{"formula": "the third transition state in the aqueous cleavage of the Si-N bond of SiF2-NH in the ring SiF2NH(SiH2NH)2 (a cluster model of silicon nitride) by OH⁻", "case": "3 further explicit waters, etchant at 1 mol/L, associative path; at this point: Si-N breaks and H transfer", "xc": "B3LYP-D4/C-PCM", "distance between the central Si and the leaving N [Å]": 2.136, "magnitude of the imaginary frequency ν‡ [cm-1]": 694}
{"formula": "baddeleyite-type HfO2", "case": "defect pair of nitrogen substituting for oxygen and magnesium substituting for hafnium, charge +2, spin 1/2, on the O site with 3 Hf at a mean 2.08 Å, about C1 symmetry, nucleus: Hf with 7 O at 2.03 to 2.44 Å, 3.51 Å from the atom with the most spin", "xc": "HSE06", "Voronoi atomic spin population ρ [electrons]": 0.003, "d-orbital spin population in the atom's PAW sphere [electrons]": 0.002}
{"formula": "Ga-Zn-O in the amorphous phase (Ga:Zn at. ratio 1:2)", "case": "O atom (bonded to 1 Ga and 3 Zn at 1.84 to 2.12 Å), defect-free, quenched sample 2", "xc": "HSE06 on r2SCAN geometries", "remark": "such values missed their lab check; a learned potential made the glass", "C_Q (e²qQ/h) of ¹⁷O [MHz]": -4.39}
{"formula": "Ga-Zn-O in the amorphous phase (Ga:Zn at. ratio 1:1)", "case": "metal atom (of those within 4 Å) whose 1s level changes most at an O vacancy (charge +2)", "xc": "r2SCAN ΔSCF", "remark": "not checked against measurements; a learned potential made the glass; some sites include a lasting rearrangement of the glass", "1-standard-deviation spread of the Zn 2p XPS chemical shift over the 6 sites at which that atom is zinc [eV]": 0.46}
{"formula": "Ta", "sg": "No. 229", "case": "free-standing [110] NW (diameter 0.44 nm), 4 atoms per repeat, 300 K, current along the wire", "xc": "RPBE on rescaled r2SCAN geometries", "remark": "not checked against measurements; run without spin, though it may be magnetic", "ballistic conductance [G₀]": 3.96, "ballistic conductance normalised to cross-sectional area [×10¹⁵ S/m²]": 1.94, "ballistic conductance per area normalized to the bulk value": 1.15, "conductivity ratio σ/σ_bulk assuming equal, constant relaxation times": 1.03}
{"formula": "interstitial H near the interface of orthorhombic Hf0.5Zr0.5O2(100) on amorphous SiO2", "case": "4.1 Å into the orthorhombic Hf0.5Zr0.5O2 from interface 1, bonded to 1 O at charge +1, bonded to 1 Hf + 1 Zr at charge -1, Fermi level at the VBM of orthorhombic Hf0.5Zr0.5O2, against H2 molecules", "xc": "r2SCAN", "remark": "one site in one model; the H stays a proton, with its electrons on the stack's own atoms; not checked against measurements", "E_f (q = 0) [eV]": 2.41}
{"formula": "CuAu-type In0.5Ga0.5As", "case": "arsenic-site vacancy, an ordered alloy, in its lowest form at each charge", "xc": "DD-r2SCAN", "remark": "not checked against measurements", "Ω_rel for q = +1 with E_F at the valence-band maximum [Å3]": -8.6, "relaxation volume (charge state +1, electron reservoir at the CBM) [Å3]": 7.3, "biaxial strain coefficient of the formation energy ((001) plane, tensile strain positive) in charge state +1, Fermi energy at the valence-band maximum [meV/%]": 31, "min. dE_f/dε over orientations (uniaxial stress ∥ [100], tetragonal cell, tensile ε > 0, q = +1, E_F = E_VBM) [meV/%]": -57, "max. dE_f/dε over orientations (uniaxial stress ∥ [100], tetragonal cell, tensile ε > 0, q = +1, E_F = E_VBM) [meV/%]": 88}
{"formula": "lone Mo adatom on the Sb-alloyed Cu(100) surface, with Sb in 25% of top-layer sites", "xc": "r2SCAN+rVV10", "remark": "a lower site may have been missed; the adatom is metastable, as it's lower once it enters or rearranges the surface; the added element's arrangement is assumed", "energy change for site exchange with a surface atom [eV]": -1.856}
{"formula": "Al3Sc", "sg": "No. 221", "case": "nickel diffusion by exchange with a vacancy, on Al's site, paired with a vacancy of Al", "xc": "RPBE on r2SCAN geometries", "remark": "not checked against measurements; activation energies built on it missed their lab check", "activation energy for migration in three dimensions [eV]": 1.08, "energy of the highest solute–vacancy exchange transition state above the lowest-energy solute–vacancy pair [eV]": 1.08}
{"formula": "SiCl4 adsorbed on the clean Si-Co-Si-terminated CoSi2(111) surface", "case": "coverage 0.91 per nm², intact", "xc": "vdW-DF2", "remark": "not checked against measurements; at best metastable, as a reacted form is lower in r2SCAN+rVV10", "E_ads (negative for stable adsorption) [eV]": -0.38}
{"formula": "neutral N atom interacting with a neutral Ga atom in vacuum", "case": "lowest electronic state found, head-on collision, by centre-of-mass energy", "xc": "scalar-relativistic LDA", "remark": "not checked against measurements", "r_min(E = 1 eV) [Å]": 1.337, "r_min(E = 3 eV) [Å]": 1.277, "r_min(E = 10 eV) [Å]": 1.152, "r_min(E = 30 eV) [Å]": 0.982, "r_min(E = 100 eV) [Å]": 0.753, "r_min(E = 300 eV) [Å]": 0.556}
{"formula": "N2 adspecies on the Si termination of NiSi2(111)", "xc": "rev-vdW-DF2", "internal N-N bond length of the adsorbate [Å]": 1.10}
{"formula": "Sr-substituted rutile TiO2 with interstitial hydrogen (8-f.u. supercell, 1 Sr_Ti, 2 H_i)", "case": "lowest arrangement found, stress-free, space group Cm", "xc": "r2SCAN+rVV10", "remark": "not checked against measurements; the rutile cell is partly reconstructed", "ECoN(Sr)": 5.7, "maximum displacement d_max of Sr from its ideal site [Å]": 0.42, "maximum displacement d_max of O from its ideal site [Å]": 0.47, "average length of the bonds to hydrogen [Å]": 0.970, "shortest H–ligand distance [Å]": 0.970, "ECoN(H)": 1}
{"formula": "MoOBr4(ads) → MoBr4(ads) + O(ads) on Si-terminated tetragonal MoSi2(112)", "xc": "rev-vdW-DF2", "remark": "this method missed its lab check; a lower path, on which other bonds change too, may exist; only an estimate, as no saddle converged", "energy of the activated complex relative to the reactant in the gas phase [eV]": -3.12}
{"formula": "the aqueous conversion of [Co(NO3)2(H2O)3] (distorted pentagonal bipyramidal, quartet, ligand bound by 4 O) to [Co(NO3)2(H2O)4] (octahedral, quartet, ligand bound by 2 O)", "case": "balanced by liquid water; ligand, in any protonation state: nitrate", "xc": "LC-ωPBE-D3(BJ)/SMD//B3LYP-D4 with no outer waters", "remark": "not checked against measurements", "standard Gibbs free energy change at 25 °C [kJ/mol]": 5.5}
{"formula": "pristine TiN(100)", "case": "reaction Ru(EtCp)(dmpd) → Ru(dmpd)* + EtCp* (Ru(EtCp)(dmpd) = (2,4-dimethylpentadienyl)(ethylcyclopentadienyl)ruthenium) at a full inhibitor layer of butanethiol (bound by BuSH → C4H9S* + ½ H2; 5.6 per nm²), 1.78 nm² cell", "xc": "r2SCAN+rVV10", "remark": "not checked against measurements; a structure isn't fully relaxed; a surface atom is drawn up, over an unknown barrier; from a constrained structure, not a true saddle; its electronic state is in doubt; the inhibitors move aside, over an unknown barrier; the reference layer relaxed to a lower form", "ΔE‡ relative to the separated reactants [eV]": 7.40, "surface reaction barrier starting from the adsorbed state [eV]": 7.86, "transition-state energy difference between the inhibited and uninhibited surfaces (inhibited − uninhibited, each at its best site) [eV]": 7.13}
{"formula": "wurtzite Al0.83Sc0.17N with La on 8.33% of the cation sites", "case": "stress-free, one quasi-random Al36Sc8La4N48 cell, lowest unconstrained path found for polarization reversal in 48 formula units", "xc": "r2SCAN", "remark": "not checked against measurements", "polarization reversal barrier [meV per formula unit]": 51.3}
{"formula": "SiO2/Si(001) structure after nitridation", "case": "O atom (bonded to 2 Si at 1.64 Å with an angle of 134°; 2.7 Å from the defect's centre; 0.2 Å into the amorphous SiO2 from the interface) at a regular Si-Si bond with added H (charge +1; 1.2 Å into the Si from the interface) in a stack", "xc": "HSE06", "remark": "one small model of the interface", "O IAO charge (ground state) [e]": -0.89}
{"formula": "Pca2₁ HfO2 with 3.12% Ca on cation sites, compensated by vacancies on 1.56% of O sites", "case": "(001) film at -3% biaxial strain, one quasi-random Hf31CaO63 cell, uniform polarization reversal through the tetragonal structure", "xc": "r2SCAN+rVV10", "mean anion travel with respect to the cation sublattice [Å]": 0.573, "effective anion charge averaged over the switching path [e]": -2.06}
{"formula": "HCHO on θ = 0.25 ML O (fcc hollows, 2×2) on Ir(111)", "case": "coverage 0.98 per nm², intact", "xc": "RPBE", "remark": "at best metastable, as a reacted form is lower in r2SCAN+rVV10", "shortest bond from adsorbate C to surface Ir [Å]": 2.11}
{"formula": "bare amorphous InGaZnO4", "case": "surface Zn atom (bonded to 3 O, and to O of the adsorbate; 1.6 Å below the adsorbate-free surface's top heavy atom) beside reacted HCOOH (split into CHO2 (on In and Zn) and H (on O)), coverage 0.86 per nm²", "xc": "PBEsol ΔSCF on r2SCAN+rVV10 geometries", "remark": "its lab check passed, but had no case like this; one small patch, and a learned potential made the glass; other products may be lower", "E_B(Zn 2p3/2) − E_B(substrate Zn 2p3/2) [eV]": 0.48}
{"formula": "Au(111) with 0.9×10¹⁴ Cl/cm² on its terrace", "case": "etch step *AuCl2 + *Cl → AuCl3(g) (the Au is an adatom, and takes Cl from the terrace), 1.16 nm² cell", "xc": "r2SCAN+rVV10", "remark": "not checked against measurements; no saddle was found", "barrier height [eV]": 4.10}
{"formula": "LaSi2", "sg": "No. 141", "case": "single La self-diffusion hop by the vacancy mechanism, 4.07 Å jump with fractional vector 0, -0.5, 0.25", "xc": "PBEsol + a wind-force scattering model", "remark": "the same calculation in r2SCAN missed its lab check; its sign is often wrong in transition metals", "electron-wind coefficient K = Z*_wind ρ for current along the jump (negative for a push along the electron flow) [μΩ·cm]": -142}
{"formula": "reaction Nb(CH3)3Cl2(g) + 3 SiH3N(CH3)2(g) → NbSi2(s) + 3 CH3NCH2(g) + SiCl2(g) + 9/2 H2(g) + 3 CH4(g)", "xc": "ωB97M-V with measured sublimation enthalpies and rev-vdW-DF2's formation energy of the solid", "remark": "this method missed its lab check", "heat of reaction at 298 K (ΔH) [eV]": 0.20}
{"formula": "AlMe3 adsorbed on α-quartz SiO2(0001) with 9.7 geminal silanols per nm²", "case": "coverage 0.70 per nm², intact", "xc": "HSE06-D3//r2SCAN+rVV10", "remark": "the same calculation in r2SCAN+rVV10 missed its lab check", "adsorption energy referenced to half a gas-phase Al2Me6 dimer [eV]": -0.48}
{"formula": "outward diffusion of N at the Al/Ni-terminated NiAl(110) surface", "case": "1.4 N atoms/nm², from its most stable site 2.15 to 4.3 Å deep to that up to 2.15 Å deep", "xc": "r2SCAN+rVV10 + harmonic transition-state theory on rescaled rev-vdW-DF2 geometries and vibrations", "remark": "not checked against measurements", "common logarithm of the first-order rate constant (s⁻¹) at 200 °C": 7.6, "common logarithm of the first-order rate constant (s⁻¹) at 300 °C": 8.5, "common logarithm of the first-order rate constant (s⁻¹) at 400 °C": 9.2}
{"formula": "(0001) surface of β-Si3N4 covered by 6.0 NH2 and 6.0 NH per nm²", "case": "reaction N-HfCl2(NH2)* + NH3 → N-HfCl(NH2)2* + HCl (co-reactant's ligand exchange; following N-H* + HfCl4 → N-HfCl3* + HCl and then N-HfCl3* + NH3 → N-HfCl2(NH2)* + HCl; the grafted Hf is bonded to one N and three NH2 of the surface), 1.50 nm² cell", "xc": "r2SCAN+rVV10", "zero-point correction to the activation barrier (from an intermediate) [eV]": -0.13, "zero-point vibrational energy (ZPVE) correction to the TS energy, relative to the separated reactants [eV]": -0.01, "ZPE correction to the adsorption energy of the unreacted adsorbed state [eV]": 0.07, "change in the reaction energy on including ZPE, for separated reactants going to separated products [eV]": -0.09}
{"formula": "gas-phase dissociative electron attachment e⁻ + GeMe3(OiPr) → GeMe2(OiPr) + CH3⁻", "xc": "r2SCAN-D4//ωB97X-D3(BJ)", "remark": "not checked against measurements", "thermochemical reaction threshold ΔE(0 K) [eV]": 3.24}
{"formula": "neutral Rb atom interacting with a neutral Sr atom in vacuum", "case": "lowest electronic state found, classical scattering by the repulsive part of the potential, by centre-of-mass energy", "xc": "scalar-relativistic LDA", "remark": "not checked against measurements", "momentum-transport cross section for collisions at 100 eV [Å²]": 5.25, "momentum-transport cross section for collisions at 300 eV [Å²]": 3.08, "momentum-transport cross section for collisions at 1000 eV [Å²]": 1.56, "momentum-transport cross section for collisions at 3000 eV [Å²]": 0.820}
{"formula": "In-Ga-O in the amorphous phase (In:Ga at. ratio 1:1)", "case": "O atom (bonded to 2 In and 2 Ga; 3.39 Å from the defect) at an O vacancy holding one H (charge -1; as H on metal; the missing O was bonded to 1 In and 2 Ga; nearest metals In at 1.5 Å, Ga at 1.7 Å, Ga at 2.7 Å, Ga at 3.5 Å and In at 3.7 Å)", "xc": "HSE06 on r2SCAN geometries", "remark": "such values missed their lab check; a learned potential made the glass; metals trap two of the electrons, and in HSE06 such forms are almost never as stable as charge +1", "C_Q (e²qQ/h) of ¹⁷O [MHz]": 3.50}
{"formula": "B1-phase AlN with Yb occupying 16.7% of cation sites", "case": "stress-free, one quasi-random Al40Yb8N48 cell", "xc": "r2SCAN", "remark": "the same calculation in r2SCAN+rVV10 missed its lab check", "energy relative to the wurtzite-type (B4) structure [meV per formula unit]": 370.9}
{"formula": "ZnS", "sg": "No. 216", "case": "Shockley partial of 30° character, Burgers vector 1/6⟨112⟩, line along ⟨110⟩, glide plane (111), core structure: glide set, unreconstructed, dipole array with cores 18 Å apart", "xc": "r2SCAN", "remark": "not checked against measurements", "shortest Zn–S bond at the S dislocation core [Å]": 2.24, "d_max(Zn–S) at the S core [Å]": 2.51}